Si dangling bond back-bonded to two Si atoms and one O atom near the interface of a Si(001)/SiO2/Al-doped HfO2 stack, 0.4 Å into the Si from interface 4, the lower (001) face of Si against SiO2, total charge 0, reaction: Si• + H2 → Si-H + H by r²SCAN+rVV10 + transition-state theory with a kT/h prefactor (remark: one path at one site in one model; the released atom ends up bonded, not free; an end point may not be fully relaxed; more than one step, with one saddle converged; the same calculation in HSE06 missed its lab check) → zero-point-corrected log10 of the reverse reaction rate in s⁻¹ at 125 °C 4.4, zero-point-corrected log10 of the reverse reaction rate in s⁻¹ at 400 °C 8.1
regular Al-O bond near the interface of Al2O3-covered In0.5Ga0.5As(001) (As-terminated), 1.0 Å into the amorphous Al2O3 from interface 1, the upper As-terminated (001) face of In0.5Ga0.5As against Al2O3, total charge 0, reaction: Al-O + NH3 → Al-NH2 + H-O by RPBE + transition-state theory with a kT/h prefactor (remark: one path at one site in one model; the bonds that change differ from those named; an end point may not be fully relaxed; the products have a lower arrangement; not checked against measurements) → zero-point-corrected log10 of the reverse reaction rate in s⁻¹ at 125 °C 8.2, zero-point-corrected log10 of the reverse reaction rate in s⁻¹ at 400 °C 10.3
O vacancy near the interface of GeO2-on-Ge(001) (structure model 2), 1.5 Å into the Ge from interface 1, total charge 0, reaction: Ge-Ge + H2 → Ge-H + H-Ge by HSE06 + transition-state theory with a kT/h prefactor (remark: one path at one site in one model; the products have a lower arrangement; not checked against measurements) → zero-point-corrected log10 of the reverse reaction rate in s⁻¹ at 125 °C -3.1, zero-point-corrected log10 of the reverse reaction rate in s⁻¹ at 400 °C 3.7
silicon dangling bond with two O back-bonds and one Si back-bond near the SiO2/Si(110) interface, 1.4 Å into the amorphous SiO2 from interface 1, total charge 0, reaction: Si-F + H2O → Si-OH + HF by r²SCAN + transition-state theory with a kT/h prefactor (remark: one path at one site in one model; a route with other bond changes is lower; the products have a lower arrangement; not checked against measurements) → zero-point-corrected log10 of the reverse reaction rate in s⁻¹ at 125 °C 4.7, zero-point-corrected log10 of the reverse reaction rate in s⁻¹ at 400 °C 8.3
oxygen vacancy near the a-Y2O3/a-SiO2 interface, 0.7 Å into the amorphous Y2O3 from interface 1, total charge 0, reaction: the O vacancy + H2 → 2 H on its cations by r²SCAN+rVV10 + transition-state theory with a kT/h prefactor (remark: one path at one site in one model; the H2 is bound to the site; not checked against measurements) → zero-point-corrected log10 of the reverse reaction rate in s⁻¹ at 125 °C -2.1, zero-point-corrected log10 of the reverse reaction rate in s⁻¹ at 400 °C 4.3
Si dangling bond with two Si and one O back bonds near the Si(001)/HfO2 interface, 0.4 Å into the Si from interface 1, the upper (001) face of Si against HfO2, total charge 0, reaction: Si• + NH3 → Si-NH2 + H by RPBE + transition-state theory with a kT/h prefactor (remark: one path at one site in one model; the bonds that change differ from those named; the released atom ends up bonded, not free; the products have a lower arrangement; not checked against measurements) → zero-point-corrected log10 of the reverse reaction rate in s⁻¹ at 125 °C 9.4, zero-point-corrected log10 of the reverse reaction rate in s⁻¹ at 400 °C 11.1
O vacancy near the interface of SiO2 on Si0.5Ge0.5(001) at the in-plane lattice constant of Si, 5.7 Å into the amorphous SiO2 from interface 1, total charge +1, reaction: Si-H-Si → Si-Si + H on a nearby anion by HISS + transition-state theory with a kT/h prefactor (remark: one path at one site in one model; the products have a lower arrangement; not checked against measurements) → zero-point-corrected log10 of the reverse reaction rate in s⁻¹ at 125 °C -5.3, zero-point-corrected log10 of the reverse reaction rate in s⁻¹ at 400 °C 2.4
O vacancy near the HfO2/SiO2/Si0.5Ge0.5(001) interface (Si0.5Ge0.5 strained to Si), 0.3 Å into the Si0.5Ge0.5 from interface 1, the upper (001) face of Si0.5Ge0.5 against SiO2, total charge +1, reaction: Si-H-Si → Si-Si + H on a nearby anion by HSE06 + transition-state theory with a kT/h prefactor (remark: one path at one site in one model; the products have a lower arrangement; not checked against measurements) → zero-point-corrected log10 of the reverse reaction rate in s⁻¹ at 125 °C -3.1, zero-point-corrected log10 of the reverse reaction rate in s⁻¹ at 400 °C 3.7
Si dangling bond (backed by one Ge, one O and one Si) near the interface of HfO2/SiO2 on Si0.75Ge0.25(001) strained to Si, 0.6 Å into the Si0.75Ge0.25 from interface 1, the upper (001) face of Si0.75Ge0.25 against SiO2, total charge -1, reaction: Si-H → bare Si + H in a nearby bond by HSE06 + transition-state theory with a kT/h prefactor (remark: one path at one site in one model; the bonds that change differ from those named; this method missed its lab check) → zero-point-corrected log10 of the reverse reaction rate in s⁻¹ at 125 °C 7.4, zero-point-corrected log10 of the reverse reaction rate in s⁻¹ at 400 °C 9.9
O vacancy near the interface of SiO2 on Si0.75Ge0.25(001) at the in-plane lattice constant of Si, 0.9 Å into the Si0.75Ge0.25 from interface 1, total charge 0, reaction: Si-Si + H2O → Si-OH + H-Si by HISS + transition-state theory with a kT/h prefactor (remark: one path at one site in one model; the bonds that change differ from those named; not checked against measurements) → zero-point-corrected log10 of the reverse reaction rate in s⁻¹ at 125 °C -8.3, zero-point-corrected log10 of the reverse reaction rate in s⁻¹ at 400 °C 0.6
Ge dangling bond (back-bonds to two Ge and one Si) near the interface of SiO2 on strain-relaxed Si0.25Ge0.75(001), 0.5 Å into the Si0.25Ge0.75 from interface 2, total charge 0, reaction: Ge• + H2O → Ge-OH + H by HISS + transition-state theory with a kT/h prefactor (remark: one path at one site in one model; the bonds that change differ from those named; the released atom ends up bonded, not free; may include a change elsewhere in the stack; not checked against measurements) → zero-point-corrected log10 of the reverse reaction rate in s⁻¹ at 125 °C 1.1
a Si dangling bond (backed by two Si and one O) near the interface of Al2O3 on Si(001), 0.6 Å into the Si from interface 1, the upper (001) face of Si against Al2O3, total charge +1, reaction: Si-H → bare Si + H in a nearby bond by HISS + transition-state theory with a kT/h prefactor (remark: one path at one site in one model; the same calculation in HSE06 missed its lab check) → zero-point-corrected log10 of the reverse reaction rate in s⁻¹ at 125 °C 3.2, zero-point-corrected log10 of the reverse reaction rate in s⁻¹ at 400 °C 7.4
regular O atom near the interface of amorphous Al2O3 on SnO(001), 3.8 Å into the amorphous Al2O3 from interface 1, total charge +1, reaction: O-H → H on another O, sought towards the channel's middle by r²SCAN+rVV10 + transition-state theory with a kT/h prefactor (remark: one path at one site in one model; not checked against measurements) → zero-point-corrected log10 of the reverse reaction rate in s⁻¹ at 125 °C -11.9, zero-point-corrected log10 of the reverse reaction rate in s⁻¹ at 400 °C -1.5
a C dangling bond (backed by three Si, a C adatom on the hollow site) near the interface of SiO2 on the polar faces of 4H-SiC (model 3), 0.5 Å into the amorphous SiO2 from interface 1, the Si face, (0001), of 4H-SiC against SiO2, total charge 0, reaction: C• + H2 → C-H + H by HISS + transition-state theory with a kT/h prefactor (remark: one path at one site in one model; the products have a lower arrangement; the same calculation in HSE06 missed its lab check) → zero-point-corrected log10 of the reverse reaction rate in s⁻¹ at 125 °C 7.1, zero-point-corrected log10 of the reverse reaction rate in s⁻¹ at 400 °C 9.7
an O dangling bond (backed by three Hf) near the interface of amorphous HfO2 on monolayer WS2, 1.8 Å into the amorphous HfO2 from interface 1, total charge 0, reaction: O-H + H′2 → O-H′ + HH′ by HSE06+D3(BJ) + transition-state theory with a kT/h prefactor (remark: one path at one site in one model; an end point may not be fully relaxed; more than one step, with one saddle converged; not checked against measurements) → zero-point-corrected log10 of the reverse reaction rate in s⁻¹ at 125 °C 0.0, zero-point-corrected log10 of the reverse reaction rate in s⁻¹ at 400 °C 5.5
As–As bonded As dangling bond with two further Ga back-bonds, close to the Al2O3-on-As-terminated GaAs(001) interface, 1.6 Å into the GaAs from interface 2, the lower As-terminated (001) face of GaAs against Al2O3, total charge 0, reaction: As-H + H2O → As-OH + H2 by HISS + transition-state theory with a kT/h prefactor (remark: one path at one site in one model; a route with other bond changes is lower; an end point may not be fully relaxed; more than one step, with one saddle converged; a lower spin state wasn't relaxed; not checked against measurements) → zero-point-corrected log10 of the reverse reaction rate in s⁻¹ at 125 °C -14.7, zero-point-corrected log10 of the reverse reaction rate in s⁻¹ at 400 °C -3.2
O vacancy near the interface of orthorhombic Hf0.5Zr0.5O2(100) on amorphous Al2O3, 0.8 Å into the orthorhombic Hf0.5Zr0.5O2 from interface 1, total charge +1, reaction: H in the O vacancy → the vacancy + H on a nearby anion by HISS + transition-state theory with a kT/h prefactor (remark: one path at one site in one model; a higher saddle may be missing; the products have a lower arrangement; not checked against measurements) → zero-point-corrected log10 of the reverse reaction rate in s⁻¹ at 125 °C 5.9, zero-point-corrected log10 of the reverse reaction rate in s⁻¹ at 400 °C 9.0
a Si dangling bond (backed by three N) near the interface of Si3N4 on the polar faces of Al0.25Ga0.75N, 5.1 Å into the amorphous Si3N4 from interface 2, the N face, (000-1), of Al0.25Ga0.75N against Si3N4, total charge 0, reaction: Si• + NH3 → Si-NH2 + H by r²SCAN+rVV10 + transition-state theory with a kT/h prefactor (remark: one path at one site in one model; the bonds that change differ from those named; not checked against measurements) → zero-point-corrected log10 of the reverse reaction rate in s⁻¹ at 125 °C 9.3, zero-point-corrected log10 of the reverse reaction rate in s⁻¹ at 400 °C 11.0
near-interfacial In DB backed by one O and two P in the HfO2/InP(001) heterostructure (In-terminated substrate), 0.9 Å into the InP from interface 2, the lower cation-terminated (001) face of InP against HfO2, total charge +1, reaction: In-H → bare In + H in a nearby bond by HSE06 + transition-state theory with a kT/h prefactor (remark: one path at one site in one model; an end point may not be fully relaxed; more than one step, with one saddle converged; the products have a lower arrangement; not checked against measurements) → zero-point-corrected log10 of the reverse reaction rate in s⁻¹ at 125 °C 7.9, zero-point-corrected log10 of the reverse reaction rate in s⁻¹ at 400 °C 10.2
near-interfacial In DB backed by one O and two P in the Al2O3/InP(001) heterostructure (In-terminated substrate), 0.4 Å into the InP from interface 2, the lower cation-terminated (001) face of InP against Al2O3, total charge 0, reaction: In• + NH3 → In-NH2 + H by r²SCAN+rVV10 + transition-state theory with a kT/h prefactor (remark: one path at one site in one model; the released atom ends up bonded, not free; not checked against measurements) → zero-point-corrected log10 of the reverse reaction rate in s⁻¹ at 125 °C 4.3, zero-point-corrected log10 of the reverse reaction rate in s⁻¹ at 400 °C 8.1
Ga dangling bond with two Sb and one O back-bond near the Al2O3/Ga-terminated GaSb(001) interface, 0.2 Å into the GaSb from interface 1, the upper cation-terminated (001) face of GaSb against Al2O3, total charge +1, reaction: Ga-H + H on an anion → bare Ga + H2 by HISS + transition-state theory with a kT/h prefactor (remark: one path at one site in one model; not checked against measurements) → zero-point-corrected log10 of the reverse reaction rate in s⁻¹ at 125 °C 9.0, zero-point-corrected log10 of the reverse reaction rate in s⁻¹ at 400 °C 10.8
oxygen vacancy near the a-ZrO2/a-Al2O3 interface, 5.2 Å into the amorphous Al2O3 from interface 1, total charge +2, reaction: H in the O vacancy + H on a nearby anion → the vacancy + H2 by HISS + transition-state theory with a kT/h prefactor (remark: one path at one site in one model; the vacancy has moved by the end; the end differs between HSE06 and r2SCAN; not checked against measurements) → zero-point-corrected log10 of the reverse reaction rate in s⁻¹ at 125 °C -25.9, zero-point-corrected log10 of the reverse reaction rate in s⁻¹ at 400 °C -9.8